| crystal | space group | system | theory | remark | result |
|---|---|---|---|---|---|
| InGaPAs | Pmm2 | -1.5% biaxial strain in the (001) plane | MACE-MPA-0+D3(BJ) (machine-learned potential) | - | energy relative to the unstrained cell 2.777 meV/atom; mean in-plane stress, positive in tension -1.252 GPa |
| orthorhombic MoMn5Ir2 | Amm2 | -0.8% isotropic strain within the (010) plane | MACE-MPA-0 (machine-learned potential) | - | volume 12.6 Å³/atom |
| tetragonal Rb3CrF7 | P4/mbm | - | PBE+U | - | formation energy -2.96 eV/atom |
| monoclinic Ti3Pd4NiSi8 | Pm | - | PET-OMat-S (machine-learned potential) | without LO-TO splitting | highest zone-center phonon 455 cm-1 |